Compound  Space group  Case  Method  Result
Ti  P63/mmc  Ru on Ti's site at the prismatic ⟨a⟩ edge dislocation, Burgers vector 1/3⟨11-20⟩, line along [0001], glide plane (1-100), one defect per 9.2 Å of line  DFT-PBEsol  nearest-neighbor distance of Ru in the bulk 2.54 Å; q_Löwdin(Ru), bulk -0.12 e
silicon  Fd-3m  substitutional Ru on the Si site at the 90° Shockley partial dislocation, Burgers vector 1/6⟨112⟩, line along ⟨110⟩, glide plane (111), core structure: glide set, with the single-period reconstruction, one defect per 15.4 Å of line  DFT (r2SCAN)  nearest-neighbour distance of Ru in the bulk, charge state 0 2.31 Å; q_Löwdin(Ru), bulk, defect charge 0 0.07 e; V_rel in bulk (charge state 0) -2.9 Å^3